1. Sb$_2$ZrO$_5$ (Cmc2$_1$, no. 36): DFT (r2SCAN) (remark: doubtful: two programs disagree under PBEsol) direction-averaged hole mass m$_h$ (harmonic mean) 1.425 m_e
2. ScAgSe2 (P-421m): r²SCAN+D3(BJ)-ATM direction-averaged hole mass m$_h$ (harmonic mean) 0.473 m_e
3. Na$_2$CdSiSe$_4$ (I$\bar{4}$2m, no. 121): r²SCAN+D3(BJ) direction-averaged hole mass m$_h$ (harmonic mean) 0.892 m_e
4. Ga$_2$BAs$_2$Sb (Imm2, no. 44): DFT (PBEsol) direction-averaged hole mass m$_h$ (harmonic mean) 0.119 m_e, G$_H$ 52.78 GPa, Hill-averaged Young's modulus 129.3 GPa, isotropic Poisson ratio (VRH) 0.225, Vickers hardness H$_V$ from an empirical formula 7.970 GPa
5. Zn2GeSiSbP3 (P1): rev-vdW-DF2 direction-averaged hole mass m$_h$ (harmonic mean) 0.193 m_e
6. Cd$_3$MgSe$_2$Te$_2$ (P3m1, no. 156): DFT (r2SCAN) direction-averaged hole mass m$_h$ (harmonic mean) 0.341 m_e
7. BaGeF4 (Amm2): DFT (r2SCAN) (remark: doubtful) direction-averaged hole mass m$_h$ (harmonic mean) 2.268 m_e
8. LiAg$_3$HfSe$_4$ (P$\bar{4}$3m, no. 215): DFT (PBEsol) direction-averaged hole mass m$_h$ (harmonic mean) 0.570 m_e, G$_H$ 14.18 GPa, Hill-averaged Young's modulus 37.44 GPa, elastic stiffness constant C$_{11}$ 61.39 GPa, elastic stiffness constant C$_{12}$ 21.27 GPa
9. MnPd$_2$O$_6$ (P$\bar{3}$1m, no. 162): DFT (PBEsol) direction-averaged hole mass m$_h$ (harmonic mean) 3.235 m_e, largest atomic spin magnetic moment 2.880 μ_B
10. RbTl$_2$NbSe$_4$ (I$\bar{4}$2m, no. 121): WC direction-averaged hole mass m$_h$ (harmonic mean) 0.565 m_e
11. Ba$_2$SrLa$_3$N$_3$O$_3$ (Cm, no. 8): DFT (r2SCAN) direction-averaged hole mass m$_h$ (harmonic mean) 1.121 m_e, frequency of the highest optical mode at Γ in the computed cell 456.4 cm^-1, mixing energy relative to BaLaNO and SrLaNO in the R3m structure 3.871 meV atom⁻¹
12. K$_2$NaPO$_4$ (I$\bar{4}$, no. 82): DFT (PBEsol) (remark: doubtful) direction-averaged hole mass m$_h$ (harmonic mean) 7.970 m_e